Simulation summary

HSE06+D3 run on β-oxygen (O), external pressure of 0.5 GPa (remark: doubtful: the pseudopotential, basis or grid may have caused an error) finished: lattice constant a = 3.319 Å, lattice constant c = 10.98 Å, density = 1.522 g/cm³, change in volume = -8.708 %; vs expt.: O2 (β, R-3m) at ambient pressure: a = 3.307, c = 11.256 Å, density = 1.495 g/cm³ (crystallographic)